Simulation summary

Ga$_{4}$CuRhY$_{2}$ (Amm2, No. 38)
functional: r2SCAN meta-GGA
permittivity at 633 nm (ε1): -1.4
permittivity at 633 nm (ε2): 22

SrMg2PtIn (I4mm)
functional: r2SCAN meta-GGA
permittivity at 633 nm (ε1): -11
permittivity at 633 nm (ε2): 9.4

GaAu$_{8}$Ag$_{4}$ (Pmm2, No. 25)
functional: r2SCAN meta-GGA
permittivity at 633 nm (ε1): -18
permittivity at 633 nm (ε2): 5.7

SrPt3Ge (P4/nmm)
functional: r2SCAN meta-GGA
permittivity at 633 nm (ε1): -4.4
permittivity at 633 nm (ε2): 27

ordered In$_{0.375}$Ga$_{0.625}$ (P4/mmm, No. 123)
functional: r2SCAN meta-GGA
permittivity at 633 nm (ε1): -52
permittivity at 633 nm (ε2): 14

Sn$_{3}$Pd$_{4}$ScCa$_{2}$ (P$\bar{4}$m2, No. 115)
functional: r2SCAN meta-GGA
permittivity at 633 nm (ε1): -5.4
permittivity at 633 nm (ε2): 11

InCu$_{2}$Sc (P6$_{3}$/mmc, No. 194)
functional: r2SCAN meta-GGA
permittivity at 633 nm (ε1): 4.3
permittivity at 633 nm (ε2): 15

Rh$_{3}$CaSi$_{2}$ (P6/mmm, No. 191)
functional: r2SCAN meta-GGA
permittivity at 633 nm (ε1): -4.5
permittivity at 633 nm (ε2): 16

Sc5SiS4 (I4/m)
functional: r2SCAN meta-GGA
permittivity at 633 nm (ε1): 4.3
permittivity at 633 nm (ε2): 5.7

Sc6PdPt5 (Cmmm)
functional: r2SCAN meta-GGA
permittivity at 633 nm (ε1): -5.8
permittivity at 633 nm (ε2): 7.1

NdSb (P4/mmm, No. 123)
functional: r2SCAN+rVV10
permittivity at 633 nm (ε1): 6.9
permittivity at 633 nm (ε2): 16

La3Ni4P4O2 (I4/mmm)
functional: r2SCAN meta-GGA
permittivity at 633 nm (ε1): 0.46
permittivity at 633 nm (ε2): 5.5